compound, space group, theory, result
Na4Au2SbAs, No. 38, DFT (r2SCAN), electric field gradient (EFG) V_zz at gold nuclei -42.7 ×10²¹ V/m²; asymmetry parameter of the electric field gradient at Au 0.54; size of the Au NMR quadrupolar coupling C_Q 565 MHz; highest Au NQR frequency 296 MHz
Sc2Pd6Pt, Fmmm, DFT (r2SCAN), electric field gradient (EFG) V_zz at platinum nuclei -22.6 ×10²¹ V/m²; asymmetry parameter of the electric field gradient at Pt 0.22
NiCu6Au, No. 123, DFT (r2SCAN), electric field gradient (EFG) V_zz at gold nuclei -1.64 ×10²¹ V/m²; asymmetry parameter of the electric field gradient at Au 0.00
NiRhIrPt, P4mm, DFT (r2SCAN), electric field gradient (EFG) V_zz at iridium nuclei 2.93 ×10²¹ V/m²; asymmetry parameter of the electric field gradient at Ir 0.00; size of the Ir NMR quadrupolar coupling C_Q 57.8 MHz; highest Ir NQR frequency 28.9 MHz; electric field gradient (EFG) V_zz at platinum nuclei 5.26 ×10²¹ V/m²; asymmetry parameter of the electric field gradient at Pt 0.00